[r2SCAN] Zr-Nb-Ni compound ZrNbNi₆ (space group Pmm2): bulk modulus B = 207 GPa
[r2SCAN] Ta-In compound Ta₁₁In₄ (space group P2/m): bulk modulus B = 180 GPa
[r2SCAN] Ta₇Nb₈C₁₆Bi (space group P-1): bulk modulus B = 296 GPa
[r2SCAN] nickel pyrovanadate (Ni₂V₂O₇) (space group P2₁/c): bulk modulus B = 120 GPa
[r²SCAN+rVV10] magnesium thioaluminate (MgAl₂S₄) (space group R-3m): bulk modulus B = 43 GPa
[r2SCAN] Ti₄C₂ON (space group R-3m): bulk modulus B = 257 GPa
[r²SCAN+rVV10] ruthenium indium aluminum antimonide (RuIn₃Al₈Sb₁₂) (space group P1): bulk modulus B = 55 GPa
[PBEsol] nickel bismuth telluride (Ni₂BiTe) (space group P-6m2): bulk modulus B = 113 GPa